Computed values

formula; system; theory; remark; result
isolated neutral Zr–Sb atom pair; lowest state found, referenced to the free atoms; scalar-relativistic Hartree-Fock; not checked against measurements; "interaction potential at an internuclear distance of 1.4 Å 54.95 eV; interaction potential at an internuclear distance of 1.5 Å 38.19 eV; interaction potential at an internuclear distance of 1.6 Å 26.57 eV; interaction potential at an internuclear distance of 1.8 Å 12.25 eV; interaction potential at an internuclear distance of 2 Å 5.299 eV; interaction potential at an internuclear distance of 2.2 Å 2.028 eV"
isolated neutral Ga–In atom pair; lowest state found, referenced to the free atoms; scalar-relativistic PBE0; not checked against measurements; "interaction potential at an internuclear distance of 1.3 Å 43.35 eV; interaction potential at an internuclear distance of 1.4 Å 27.95 eV; interaction potential at an internuclear distance of 1.5 Å 18.05 eV; interaction potential at an internuclear distance of 1.6 Å 11.56 eV; interaction potential at an internuclear distance of 1.8 Å 4.319 eV; interaction potential at an internuclear distance of 2 Å 1.009 eV"
isolated neutral Hf–W atom pair; lowest state found, referenced to the free atoms; scalar-relativistic ωB97M-V; not checked against measurements; "interaction potential at an internuclear distance of 0.4 Å 10118.7 eV; interaction potential at an internuclear distance of 0.45 Å 7052.5 eV; interaction potential at an internuclear distance of 0.5 Å 4960.4 eV; interaction potential at an internuclear distance of 0.6 Å 2518.7 eV; interaction potential at an internuclear distance of 0.7 Å 1345.5 eV; interaction potential at an internuclear distance of 0.8 Å 755.7 eV"
isolated neutral Ti–La atom pair; lowest state found, referenced to the free atoms; scalar-relativistic PBE0; not checked against measurements; interaction potential at an internuclear distance of 2.2 Å -1.607 eV
isolated neutral Sc–Hf atom pair; lowest state found, referenced to the free atoms; scalar-relativistic PBE0; "not checked against measurements; lacks spin-orbit coupling, which matters here"; "interaction potential at an internuclear distance of 1 Å 135.1 eV; interaction potential at an internuclear distance of 1.1 Å 85.54 eV; interaction potential at an internuclear distance of 1.2 Å 54.94 eV; interaction potential at an internuclear distance of 1.3 Å 35.12 eV; interaction potential at an internuclear distance of 1.4 Å 22.14 eV; interaction potential at an internuclear distance of 1.5 Å 13.59 eV"
isolated neutral Na–Sn atom pair; lowest state found, referenced to the free atoms; scalar-relativistic ωB97M-V; not checked against measurements; "interaction potential at an internuclear distance of 2 Å 1.648 eV; interaction potential at an internuclear distance of 2.2 Å 0.194 eV; interaction potential at an internuclear distance of 2.4 Å -0.585 eV"
isolated neutral K–Ta atom pair; lowest state found, referenced to the free atoms; scalar-relativistic LDA; not checked against measurements; "interaction potential at an internuclear distance of 0.7 Å 590.5 eV; interaction potential at an internuclear distance of 0.8 Å 356.3 eV; interaction potential at an internuclear distance of 0.9 Å 219.7 eV"
isolated neutral H–Al atom pair; lowest state found, referenced to the free atoms; scalar-relativistic Hartree-Fock; not checked against measurements; "interaction potential at an internuclear distance of 1.2 Å -0.204 eV; interaction potential at an internuclear distance of 1.3 Å -1.219 eV"
isolated neutral Y–W atom pair; lowest state found, referenced to the free atoms; scalar-relativistic LDA; not checked against measurements; "interaction potential at an internuclear distance of 0.8 Å 588.0 eV; interaction potential at an internuclear distance of 0.9 Å 356.7 eV; interaction potential at an internuclear distance of 1 Å 218.1 eV"
isolated neutral C–Kr atom pair; lowest state found, referenced to the free atoms; scalar-relativistic Hartree-Fock; not checked against measurements; "interaction potential at an internuclear distance of 0.125 Å 10191.4 eV; interaction potential at an internuclear distance of 0.15 Å 7345.2 eV; interaction potential at an internuclear distance of 0.2 Å 4227.8 eV; interaction potential at an internuclear distance of 0.25 Å 2716.8 eV; interaction potential at an internuclear distance of 0.3 Å 1867.4 eV; interaction potential at an internuclear distance of 0.35 Å 1293.7 eV"
isolated neutral Ru–Pt atom pair; lowest state found, referenced to the free atoms; scalar-relativistic PBE0; "not checked against measurements; lacks spin-orbit coupling, which matters here"; "interaction potential at an internuclear distance of 1.8 Å 1.757 eV; interaction potential at an internuclear distance of 2 Å -2.008 eV; interaction potential at an internuclear distance of 2.2 Å -3.066 eV"
isolated neutral F–Sr atom pair; lowest state found, referenced to the free atoms; scalar-relativistic PBE0; not checked against measurements; "interaction potential at an internuclear distance of 1 Å 49.47 eV; interaction potential at an internuclear distance of 1.1 Å 29.79 eV; interaction potential at an internuclear distance of 1.2 Å 17.56 eV; interaction potential at an internuclear distance of 1.3 Å 9.508 eV; interaction potential at an internuclear distance of 1.4 Å 4.019 eV; interaction potential at an internuclear distance of 1.5 Å 0.272 eV"
isolated system of two neutral phosphorus atoms; lowest state found, referenced to the free atoms; scalar-relativistic CCSD(T); not checked against measurements; "interaction potential at an internuclear distance of 1.5 Å 0.659 eV; interaction potential at an internuclear distance of 1.6 Å -2.202 eV; interaction potential at an internuclear distance of 1.8 Å -4.522 eV"
isolated neutral V–Nb atom pair; lowest state found, referenced to the free atoms; scalar-relativistic LDA; not checked against measurements; "interaction potential at an internuclear distance of 0.6 Å 890.4 eV; interaction potential at an internuclear distance of 0.7 Å 516.6 eV; interaction potential at an internuclear distance of 0.8 Å 291.9 eV; interaction potential at an internuclear distance of 0.9 Å 165.8 eV; interaction potential at an internuclear distance of 1 Å 94.99 eV; interaction potential at an internuclear distance of 1.1 Å 53.71 eV"
isolated neutral Li–W atom pair; lowest state found, referenced to the free atoms; scalar-relativistic ωB97M-V; "not checked against measurements; lacks spin-orbit coupling, which matters here"; "interaction potential at an internuclear distance of 0.7 Å 122.6 eV; interaction potential at an internuclear distance of 0.8 Å 75.41 eV; interaction potential at an internuclear distance of 0.9 Å 46.93 eV; interaction potential at an internuclear distance of 1 Å 29.38 eV; interaction potential at an internuclear distance of 1.1 Å 18.61 eV; interaction potential at an internuclear distance of 1.2 Å 12.05 eV"
isolated neutral Be–Sc atom pair; lowest state found, referenced to the free atoms; scalar-relativistic MP2; "not checked against measurements; less sure, as one determinant describes the pair poorly"; "interaction potential at an internuclear distance of 1.3 Å 8.279 eV; interaction potential at an internuclear distance of 1.8 Å 2.069 eV; interaction potential at an internuclear distance of 2.2 Å 0.852 eV"
an isolated pair of neutral Fe and Os atoms; lowest electronic state found, relative to the separate atoms; scalar-relativistic LDA; not checked against measurements; "interaction potential at an internuclear distance of 0.7 Å 700.7 eV; interaction potential at an internuclear distance of 0.8 Å 388.7 eV; interaction potential at an internuclear distance of 0.9 Å 221.7 eV"
isolated neutral Ar–W atom pair; lowest state found, referenced to the free atoms; scalar-relativistic MP2; not checked against measurements; "interaction potential at an internuclear distance of 0.4 Å 3562.7 eV; interaction potential at an internuclear distance of 0.45 Å 2501.3 eV; interaction potential at an internuclear distance of 0.5 Å 1792.3 eV; interaction potential at an internuclear distance of 0.6 Å 987.9 eV; interaction potential at an internuclear distance of 0.7 Å 584.9 eV; interaction potential at an internuclear distance of 0.8 Å 356.0 eV"
an isolated pair of neutral K and Sr atoms; lowest electronic state found, relative to the separate atoms; scalar-relativistic CCSD(T); not checked against measurements; "interaction potential at an internuclear distance of 1.5 Å 27.86 eV; interaction potential at an internuclear distance of 1.6 Å 20.73 eV; interaction potential at an internuclear distance of 1.8 Å 11.87 eV; interaction potential at an internuclear distance of 2 Å 6.894 eV; interaction potential at an internuclear distance of 2.2 Å 4.440 eV; interaction potential at an internuclear distance of 2.4 Å 2.996 eV"
isolated neutral Ag–Cs atom pair; lowest state found, referenced to the free atoms; scalar-relativistic MP2; not checked against measurements; "interaction potential at an internuclear distance of 1.6 Å 21.96 eV; interaction potential at an internuclear distance of 1.8 Å 9.398 eV; interaction potential at an internuclear distance of 2 Å 3.721 eV; interaction potential at an internuclear distance of 2.2 Å 1.067 eV; interaction potential at an internuclear distance of 2.4 Å -0.263 eV; interaction potential at an internuclear distance of 2.6 Å -0.975 eV"
an isolated pair of neutral Cd and Lu atoms; lowest electronic state found, relative to the separate atoms; scalar-relativistic PBE0; not checked against measurements; "interaction potential at an internuclear distance of 0.9 Å 397.1 eV; interaction potential at an internuclear distance of 1 Å 246.1 eV; interaction potential at an internuclear distance of 1.1 Å 157.4 eV; interaction potential at an internuclear distance of 1.2 Å 103.1 eV; interaction potential at an internuclear distance of 1.3 Å 68.46 eV; interaction potential at an internuclear distance of 1.4 Å 45.98 eV"
isolated neutral Mg–Hf atom pair; lowest state found, referenced to the free atoms; scalar-relativistic PBE0; not checked against measurements; "interaction potential at an internuclear distance of 0.25 Å 8230.3 eV; interaction potential at an internuclear distance of 0.3 Å 5234.8 eV; interaction potential at an internuclear distance of 0.35 Å 3472.2 eV; interaction potential at an internuclear distance of 0.4 Å 2403.3 eV; interaction potential at an internuclear distance of 0.45 Å 1716.3 eV; interaction potential at an internuclear distance of 0.5 Å 1247.7 eV"
isolated neutral N–Tl atom pair; lowest state found, referenced to the free atoms; scalar-relativistic ωB97M-V; "not checked against measurements; lacks spin-orbit coupling, which matters here"; "interaction potential at an internuclear distance of 0.8 Å 171.8 eV; interaction potential at an internuclear distance of 0.9 Å 104.8 eV; interaction potential at an internuclear distance of 1 Å 64.54 eV; interaction potential at an internuclear distance of 1.1 Å 39.62 eV; interaction potential at an internuclear distance of 1.2 Å 23.98 eV; interaction potential at an internuclear distance of 1.3 Å 14.19 eV"
isolated neutral Rh–Ba atom pair; lowest state found, referenced to the free atoms; scalar-relativistic ωB97M-V; not checked against measurements; "interaction potential at an internuclear distance of 1.4 Å 37.22 eV; interaction potential at an internuclear distance of 1.5 Å 21.51 eV; interaction potential at an internuclear distance of 1.6 Å 11.53 eV; interaction potential at an internuclear distance of 1.8 Å 1.418 eV; interaction potential at an internuclear distance of 2 Å -2.036 eV; interaction potential at an internuclear distance of 2.2 Å -2.770 eV"